{"compound": "amorphous In-Ga-Zn oxide (In:Ga:Zn = 2:2:1)", "system": "In atom (bonded to 5 O; to 6 O without the defect; 3.43 Å from the defect) at interstitial H (charge -1; as H on metal; nearest metals In at 1.9 Å, In at 2.0 Å, In at 2.8 Å, In at 3.1 Å and In at 3.4 Å)", "method": "r2SCAN", "remark": "such values missed their lab check, which had only other elements; a learned potential made the glass; usually not the lowest form at this charge; the sign means little, as η is near 1", "quadrupole coupling constant C_Q of ¹¹⁵In [MHz]": -253, "electric field gradient asymmetry parameter": 0.99}
{"compound": "amorphous In₂O₃", "system": "In atom (bonded to 5 O; 3.78 Å from the defect) at an O vacancy holding one H (charge +1; as H on metal; the missing O was bonded to 3 In; nearest metals In at 2.0 Å, In at 2.2 Å, In at 2.5 Å, In at 3.2 Å and In at 3.7 Å)", "method": "r2SCAN", "remark": "such values missed their lab check, which had only other elements; a learned potential made the glass", "quadrupole coupling constant C_Q of ¹¹⁵In [MHz]": -304, "electric field gradient asymmetry parameter": 0.22}
{"compound": "amorphous InGaZnO4 of low density (5.53 g/cm³)", "system": "In atom (neighbours O at 2.15, 2.18, 2.20, 2.23 and 2.33 Å; H at 1.84 Å; nearest metal In at 3.15 Å; 1.84 Å from the defect) at interstitial H (charge -1; as H on metal; nearest metals In at 1.8 Å, In at 2.3 Å, Ga at 3.2 Å, Zn at 3.5 Å and Ga at 3.5 Å)", "method": "LAK on r2SCAN geometries", "remark": "such values missed their lab check, which had only other elements; a learned potential made the glass; usually not the lowest form at this charge", "quadrupole coupling constant C_Q of ¹¹⁵In [MHz]": -131, "electric field gradient asymmetry parameter": 0.44}
{"compound": "amorphous In-Zn-O with In:Zn = 1:1", "system": "In atom (bonded to 5 O; 2.57 Å from the defect) at an O vacancy holding two H (charge 0; as two H on metals; the missing O was bonded to 4 In; nearest metals In at 2.1 Å, In at 2.1 Å, In at 2.3 Å, In at 2.5 Å and In at 3.5 Å)", "method": "LAK on r2SCAN geometries", "remark": "such values missed their lab check, which had only other elements; a learned potential made the glass; includes a lasting rearrangement of the glass", "quadrupole coupling constant C_Q of ¹¹⁵In [MHz]": 234}
{"compound": "amorphous In-Ga-Zn oxide (In:Ga:Zn = 5:1:3)", "system": "In atom (bonded to 6 O; to 5 O without the defect; 3.76 Å from the defect) at an O vacancy (charge 0; the missing O was bonded to 2 In and 1 Zn; nearest metals In at 1.4 Å, In at 2.1 Å, Zn at 2.2 Å, In at 3.2 Å and Zn at 3.3 Å)", "method": "LAK on r2SCAN geometries", "remark": "such values missed their lab check, which had only other elements; a learned potential made the glass", "quadrupole coupling constant C_Q of ¹¹⁵In [MHz]": 222}
{"compound": "amorphous In-Ga-Zn oxide (In:Ga:Zn = 10:1:1)", "system": "In atom (bonded to 5 O; 3.22 Å from the defect) at interstitial H (charge -1; as a hydroxyl; nearest metals In at 2.6 Å, In at 2.6 Å, In at 2.8 Å, In at 2.9 Å and In at 3.0 Å)", "method": "LAK on r2SCAN geometries", "remark": "such values missed their lab check, which had only other elements; a learned potential made the glass; it may ionize in a larger cell; metals trap two of the electrons, and in HSE06 such forms are almost never as stable as charge +1; includes a lasting rearrangement of the glass", "quadrupole coupling constant C_Q of ¹¹⁵In [MHz]": 218}
{"compound": "amorphous In-Ga-O with In:Ga = 3:1", "system": "In atom (bonded to 5 O; 3.06 Å from the defect) at interstitial H (charge -1; as a hydroxyl; nearest metals Ga at 2.5 Å, In at 2.6 Å, In at 2.9 Å, Ga at 3.0 Å and In at 3.1 Å)", "method": "LAK on r2SCAN geometries", "remark": "such values missed their lab check, which had only other elements; a learned potential made the glass; metals trap two of the electrons, and in HSE06 such forms are almost never as stable as charge +1; the sign means little, as η is near 1", "quadrupole coupling constant C_Q of ¹¹⁵In [MHz]": 165}
{"compound": "amorphous In-Zn-O with In:Zn = 1:3", "system": "In atom (bonded to 6 O at 2.09 to 2.44 Å), quenched structure 4, no defects", "method": "LAK on r2SCAN geometries", "remark": "such values missed their lab check, which had only other elements; a learned potential made the glass; the sign means little, as η is near 1", "quadrupole coupling constant C_Q of ¹¹⁵In [MHz]": -196}
{"compound": "amorphous In-Ga-O with In:Ga = 1:1", "system": "In atom (bonded to 5 O; to 6 O without the defect; 3.97 Å from the defect) at an O vacancy (charge +2; the missing O was bonded to 1 In and 3 Ga; nearest metals In at 2.0 Å, Ga at 2.3 Å, Ga at 2.5 Å, Ga at 2.6 Å and Ga at 2.9 Å)", "method": "LAK on r2SCAN geometries", "remark": "such values missed their lab check, which had only other elements; a learned potential made the glass", "quadrupole coupling constant C_Q of ¹¹⁵In [MHz]": 248}
{"compound": "amorphous 1:1:2 indium-gallium-zinc oxide", "system": "In atom (bonded to 4 O; to 5 O without the defect; 3.23 Å from the defect) at interstitial H (charge +1; as a hydroxyl; nearest metals Zn at 2.3 Å, Ga at 2.4 Å, Ga at 2.7 Å, Zn at 2.9 Å and Zn at 3.1 Å)", "method": "HSE06 on r2SCAN geometries", "remark": "such values missed their lab check, which had only other elements; a learned potential made the glass; includes a lasting rearrangement of the glass", "quadrupole coupling constant C_Q of ¹¹⁵In [MHz]": 206}
{"compound": "amorphous 1:3:2 indium-gallium-zinc oxide", "system": "In atom (neighbours O at 2.06, 2.12, 2.15 and 2.17 Å; H at 1.82 Å; nearest metal Zn at 2.95 Å; 1.82 Å from the defect) at interstitial H (charge -1; as H on metal; nearest metals In at 1.8 Å, Ga at 2.7 Å, Ga at 2.7 Å, Zn at 2.8 Å and Zn at 2.9 Å)", "method": "LAK on r2SCAN geometries", "remark": "such values missed their lab check, which had only other elements; a learned potential made the glass; usually not the lowest form at this charge", "quadrupole coupling constant C_Q of ¹¹⁵In [MHz]": -256, "electric field gradient asymmetry parameter": 0.38}
{"compound": "amorphous 3:1:2 indium-gallium-zinc oxide", "system": "In atom (bonded to 6 O at 2.13 to 2.28 Å), quenched structure 7, no defects", "method": "LAK on r2SCAN geometries", "remark": "such values missed their lab check, which had only other elements; a learned potential made the glass", "quadrupole coupling constant C_Q of ¹¹⁵In [MHz]": 74}